Calculated properties

Formula & System & Functional & Remark & Log10 of an upper bound on the high-pressure rate constant in s⁻¹ (200 °C) & Log10 of an upper bound on the high-pressure rate constant in s⁻¹ (300 °C) & Log10 of an upper bound on the high-pressure rate constant in s⁻¹ (400 °C) \\
\hline
gas-phase reaction Ru(vtms)(CO)4 → Ru(CO)4 + SiMe3(vinyl) & vtms: vinyltrimethylsilane & a collision-limit estimate on r2SCAN-D4//PBE0-D3(BJ) & not checked against measurements & 6.3 & 8.7 & 10.4 \\
gas-phase reaction LaCp2(iBu) → LaCp2 + iBu & - & a collision-limit estimate on ωB97M-V//PBE0-D3(BJ) & not checked against measurements & -9.8 & -4.5 & -0.7 \\
the gas-phase reaction Ga(CF3)Cl2 → Ga(CF3)Cl + Cl & - & a collision-limit estimate on CCSD(T)//PBE0-D3(BJ) & not checked against measurements & -28.2 & -20.2 & -14.7 \\
the gas-phase reaction V(iPr)Cl3 → VCl3 + iPr & - & a collision-limit estimate on CCSD(T)//PBE0-D3(BJ) & not checked against measurements; the program warned about an electronic state & -0.6 & 2.9 & 5.3 \\